DFT results

Task: estimate the PBEsol result for ZnCa2PAs (space group Cmc21) (remark: doubtful).
Answer: direction-averaged optical dielectric constant 10.44 and zero-frequency electronic refractive index (directional average) 3.231

Q: What does PBEsol give for dicalcium germanate (Ca2GeO4) (space group Fddd)?
A: The static dielectric constant κ is 9.4.

Q: What does TASK give for KB2AsO6 (space group R-3)?
A: The theoretical band gap Eg is 5.19 eV.

Q: What does PET-OMat-S (machine-learned potential) give for BeLiN (space group P63/mmc)?
A: The formation enthalpy is -0.89 eV atom⁻¹.

Task: estimate the r2SCAN result for NbHf3CN3 (space group Amm2).
Answer: cell volume per atom 11.6 Å3/atom

Task: estimate the PBEsol result for Ti2VC2N (space group C2/m) (remark: doubtful: it relaxed to a cell whose proportions differ from the given one's by over 8%).
Answer: DOS within ~0.4 eV of EF 0.402 states/eV per atom, highest Γ-point phonon frequency of the simulation cell 721.9 cm-1 and mixing enthalpy with respect to Immm Ti3C2N and Immm V3C2N 9.235 meV/atom

Q: What does OFR2 give for YCa2S3 (space group P-3m1)?
A: The DOS within ~0.2 eV of EF is 0.228 states/eV per atom.

Q: What does r2SCAN give for CaCuF6 (space group R-3) (+1.6% biaxial strain in the (0001) plane)?
A: The spin polarization near the Fermi level is 100 %, the largest local spin magnetic moment μ_spin is 0.655 μ_B, the E_strained − E_unstrained is 0.821 meV/atom and the mean in-plane normal stress in the tension-positive convention is 0.475 GPa.